{"compound": "LaMg11In", "space_group": "C2/m", "method": "DFT (r2SCAN)", "volume-normalized absorption cross section of a small nanosphere in water (400–700 nm) [μm²/μm³]": 11, "volume-normalized absorption cross section of a small nanosphere in water (700–1350 nm) [μm²/μm³]": 2.5}
{"compound": "CrTeS", "space_group": "P3m1", "method": "r2SCAN+rVV10", "volume-normalized absorption cross section of a small nanosphere in water (400–700 nm) [μm²/μm³]": 16, "volume-normalized absorption cross section of a small nanosphere in water (700–1350 nm) [μm²/μm³]": 7.2}
{"compound": "YAgSb2", "space_group": "P4/nmm, #129", "method": "DFT (r2SCAN)", "volume-normalized absorption cross section of a small nanosphere in water (400–700 nm) [μm²/μm³]": 14, "volume-normalized absorption cross section of a small nanosphere in water (700–1350 nm) [μm²/μm³]": 6.4}
{"compound": "Pd2Pt3Zn3", "space_group": "Immm, #71", "method": "DFT (r2SCAN)", "volume-normalized absorption cross section of a small nanosphere in water (400–700 nm) [μm²/μm³]": 16, "volume-normalized absorption cross section of a small nanosphere in water (700–1350 nm) [μm²/μm³]": 4.2}
{"compound": "Ce2Ru2Sn", "space_group": "Cmmm, #65", "method": "DFT (r2SCAN)", "volume-normalized absorption cross section of a small nanosphere in water (400–700 nm) [μm²/μm³]": 10, "volume-normalized absorption cross section of a small nanosphere in water (700–1350 nm) [μm²/μm³]": 3.4}
{"compound": "Ca2Ni4SnAs3", "space_group": "P-4m2", "method": "DFT (r2SCAN)", "volume-normalized absorption cross section of a small nanosphere in water (400–700 nm) [μm²/μm³]": 24, "volume-normalized absorption cross section of a small nanosphere in water (700–1350 nm) [μm²/μm³]": 7.7}
{"compound": "RhCuAl2", "space_group": "P4/mmm, #123", "method": "DFT (r2SCAN)", "volume-normalized absorption cross section of a small nanosphere in water (400–700 nm) [μm²/μm³]": 25, "volume-normalized absorption cross section of a small nanosphere in water (700–1350 nm) [μm²/μm³]": 4.7}
{"compound": "Mn2FeAl", "space_group": "Pmmm", "method": "DFT (r2SCAN)", "volume-normalized absorption cross section of a small nanosphere in water (400–700 nm) [μm²/μm³]": 15, "volume-normalized absorption cross section of a small nanosphere in water (700–1350 nm) [μm²/μm³]": 4.1}
{"compound": "NiRh3In4", "space_group": "I4/mmm, #139", "method": "DFT (r2SCAN)", "volume-normalized absorption cross section of a small nanosphere in water (400–700 nm) [μm²/μm³]": 21, "volume-normalized absorption cross section of a small nanosphere in water (700–1350 nm) [μm²/μm³]": 8.1}
{"compound": "MgZrPtZn", "space_group": "F-43m, #216", "method": "DFT (r2SCAN)", "volume-normalized absorption cross section of a small nanosphere in water (400–700 nm) [μm²/μm³]": 17, "volume-normalized absorption cross section of a small nanosphere in water (700–1350 nm) [μm²/μm³]": 4.3}
{"compound": "CaZnGa4", "space_group": "Cmcm, #63", "method": "DFT (r2SCAN)", "volume-normalized absorption cross section of a small nanosphere in water (400–700 nm) [μm²/μm³]": 9.5, "volume-normalized absorption cross section of a small nanosphere in water (700–1350 nm) [μm²/μm³]": 2.6}
{"compound": "ZrTa3Ni2", "space_group": "Fmm2, #42", "method": "DFT (r2SCAN)", "volume-normalized absorption cross section of a small nanosphere in water (400–700 nm) [μm²/μm³]": 14, "volume-normalized absorption cross section of a small nanosphere in water (700–1350 nm) [μm²/μm³]": 3.7}
{"compound": "Zr4PS5", "space_group": "C2/m, #12", "method": "DFT (r2SCAN)", "volume-normalized absorption cross section of a small nanosphere in water (400–700 nm) [μm²/μm³]": 17, "volume-normalized absorption cross section of a small nanosphere in water (700–1350 nm) [μm²/μm³]": 10}
{"compound": "Nb3SnB2", "space_group": "P63/mmc", "method": "DFT (r2SCAN)", "volume-normalized absorption cross section of a small nanosphere in water (400–700 nm) [μm²/μm³]": 11, "volume-normalized absorption cross section of a small nanosphere in water (700–1350 nm) [μm²/μm³]": 5.1}
{"compound": "ZrNb2P", "space_group": "Cmcm, #63", "method": "DFT (r2SCAN)", "volume-normalized absorption cross section of a small nanosphere in water (400–700 nm) [μm²/μm³]": 12, "volume-normalized absorption cross section of a small nanosphere in water (700–1350 nm) [μm²/μm³]": 4.1}
{"compound": "TiIr5", "space_group": "Cmmm", "method": "DFT (r2SCAN)", "volume-normalized absorption cross section of a small nanosphere in water (400–700 nm) [μm²/μm³]": 7.3, "volume-normalized absorption cross section of a small nanosphere in water (700–1350 nm) [μm²/μm³]": 2.9}
{"compound": "YbMnGe", "space_group": "Pnma, #62", "method": "DFT (r2SCAN)", "volume-normalized absorption cross section of a small nanosphere in water (400–700 nm) [μm²/μm³]": 14, "volume-normalized absorption cross section of a small nanosphere in water (700–1350 nm) [μm²/μm³]": 4.6}
{"compound": "VFe6Ge", "space_group": "P4/mmm, #123", "method": "DFT (r2SCAN)", "volume-normalized absorption cross section of a small nanosphere in water (400–700 nm) [μm²/μm³]": 12, "volume-normalized absorption cross section of a small nanosphere in water (700–1350 nm) [μm²/μm³]": 4.2}
{"compound": "CaLa2Si6", "space_group": "P6/mmm, #191", "method": "DFT (r2SCAN)", "volume-normalized absorption cross section of a small nanosphere in water (400–700 nm) [μm²/μm³]": 21, "volume-normalized absorption cross section of a small nanosphere in water (700–1350 nm) [μm²/μm³]": 4.5}
{"compound": "ThPtGa", "space_group": "P-62m", "method": "DFT (r2SCAN)", "volume-normalized absorption cross section of a small nanosphere in water (400–700 nm) [μm²/μm³]": 14, "volume-normalized absorption cross section of a small nanosphere in water (700–1350 nm) [μm²/μm³]": 3.5}
{"compound": "Y3ZnC", "space_group": "Pm-3m, #221", "method": "DFT (r2SCAN)", "volume-normalized absorption cross section of a small nanosphere in water (400–700 nm) [μm²/μm³]": 13, "volume-normalized absorption cross section of a small nanosphere in water (700–1350 nm) [μm²/μm³]": 6.9}
{"compound": "L21 Ni2ZrAl", "method": "DFT (r2SCAN)", "volume-normalized absorption cross section of a small nanosphere in water (400–700 nm) [μm²/μm³]": 12, "volume-normalized absorption cross section of a small nanosphere in water (700–1350 nm) [μm²/μm³]": 10}
{"compound": "ScMgPdZn", "space_group": "F-43m, #216", "method": "DFT (r2SCAN)", "volume-normalized absorption cross section of a small nanosphere in water (400–700 nm) [μm²/μm³]": 30, "volume-normalized absorption cross section of a small nanosphere in water (700–1350 nm) [μm²/μm³]": 4.0}
{"compound": "ThHg3", "space_group": "P63/mmc, #194", "method": "DFT (r2SCAN)", "volume-normalized absorption cross section of a small nanosphere in water (400–700 nm) [μm²/μm³]": 24, "volume-normalized absorption cross section of a small nanosphere in water (700–1350 nm) [μm²/μm³]": 3.5}